conversion of adsorbed N₂H₄ to adsorbed NH₂NH plus adsorbed hydrogen on Ru(0001) covered beforehand by 2.9 TMM per nm², 1.02 nm² cell, tmm: trimethylenemethane
functional: optB88-vdW//rev-vdW-DF2
remark: not checked against measurements
ΔE_rxn (species adsorbed separately): -0.57 eV

cubic CuBe (Pm-3m), brittle cleavage parallel to the (100) crystallographic plane, cut between atomic planes 1.34 Å apart, with Cu outermost on one side and Be on the other
functional: r²SCAN
unrelaxed E_sep (opening δ = 0.15 Å): 0.095 J m⁻²
unrelaxed E_sep (opening δ = 0.3 Å): 0.331 J m⁻²
unrelaxed E_sep (opening δ = 0.45 Å): 0.654 J m⁻²
unrelaxed E_sep (opening δ = 0.6 Å): 1.023 J m⁻²
unrelaxed E_sep (opening δ = 0.71 Å): 1.305 J m⁻²
unrelaxed E_sep (opening δ = 0.8 Å): 1.534 J m⁻²

hydroxyl-terminated α-Al₂O₃(0001) (15.3 μ-OH/nm²), band of the bend of OH bonded to two Al (the 3rd highest in wavenumber of 4 such; 2 modes per cell) at the reacting site before the step Ru(chd)(CO)3 → Ru(chd)(CO)2* + CO (chd = 1,3-cyclohexadiene), 1.4 nm² cell
functional: r2SCAN+rVV10
remark: not checked against measurements; less sure, as it couples to atoms that were held
integrated IR absorption intensity per cell, polarised along the surface normal: 3.6 km/mol

La,Nb co-doped antipolar orthorhombic Pbca HfO₂ with 6.25% La and 6.25% Nb on the cation sites, clamped to the polar phase's (001) plane at +2% biaxial strain, in its own lowest orientation, one quasi-random Hf28La2Nb2O64 cell
functional: GGA-PBEsol
remark: not checked against measurements
total energy difference with respect to the Pca2_1 ferroelectric film: -15.7 meV per formula unit

solid V2(OiPr)8, molecular crystal, space group P-1, 1 formula unit per primitive cell
functional: PBE0-D4//rev-vdW-DF2
remark: the same calculation in rev-vdW-DF2 missed its lab check on differences between like compounds; melting and decomposition are ignored; this method overstates metal-organics' vapor pressures, on average over tenfold
base-10 logarithm of the vapor pressure in Pa at 0 °C: 1.4
base-10 logarithm of the vapor pressure in Pa at 25 °C: 3.0
base-10 logarithm of the vapor pressure in Pa at 50 °C: 4.4
base-10 logarithm of the vapor pressure in Pa at 100 °C: 6.6
T_subl at p_sat = 1 Torr: 284 K

V_O + 2 F near the m-HfO₂(001)/a-SiO₂ interface, 0.8 Å into the monoclinic HfO2 from interface 2
functional: r²SCAN
remark: one site in one model; a lower state of another sort isn't counted; not checked against measurements
binding energy (positive if bound) relative to 2 separate atoms of interstitial F 3.4 Å into the monoclinic HfO2 (Fermi level at the VBM of monoclinic HfO2): 6.00 eV
binding energy (positive if bound) relative to 2 separate atoms of interstitial F 3.4 Å into the monoclinic HfO2 (Fermi level at mid-gap of monoclinic HfO2): 6.00 eV

β-Si3N4(0001) with 6.0 NH2 and 6.0 NH per nm², band of the C-C stretch of CH bonded to two C (mixed with the bend of CH bonded to two C; the highest in wavenumber of 3 such; 2 modes per cell) at the reacting site after the step N-H* + SiPh(OMe)3 → N-SiPh(OMe)2* + MeOH, 1.5 nm² cell
functional: GGA-PBEsol
remark: not checked against measurements; the product may have lower forms; rough, from few k-points
in-plane IR intensity per cell (x + y): 1.5 km/mol

the aqueous oxidation of the Si-Si bond of SiH2(SiH3)-SiH3 (a cluster model of silicon) by HO2⁻, no further explicit waters, etchant at 1 mol/L, multistep oxidation
functional: B3LYP-D4/C-PCM
remark: this method missed its lab check; with so few waters the barrier may be far off
free energy difference at 25 °C between the two points that fix the ωB97M-V barrier (upper minus lower): 14.2 kJ/mol